{"compound": "Tl3WO7 (thallium tungsten oxide)", "space_group": "Cmcm, no. 63", "method": "HSE", "calculated band-gap energy [eV]": 0.0}
{"compound": "NaCeSiS4", "space_group": "P21/m", "method": "HSE", "calculated band-gap energy [eV]": 3.5}
{"compound": "Au2SiS3", "space_group": "Pnnm, no. 58", "method": "HSE", "calculated band-gap energy [eV]": 2.1}
{"compound": "C16H12", "space_group": "P21/c, no. 14", "method": "HSE", "calculated band-gap energy [eV]": 3.4}
{"compound": "Ga2ThBr6", "space_group": "Pnnm", "method": "HSE", "calculated band-gap energy [eV]": 3.6}
{"compound": "WNiP8 (tungsten nickel phosphide)", "space_group": "P-31c, no. 163", "method": "HSE", "calculated band-gap energy [eV]": 0.0}
{"compound": "TcI3Br", "space_group": "P21/m", "method": "HSE", "calculated band-gap energy [eV]": 1.1}
{"compound": "Rb4Hf3S14", "space_group": "C2/c", "method": "HSE", "calculated band-gap energy [eV]": 2.9}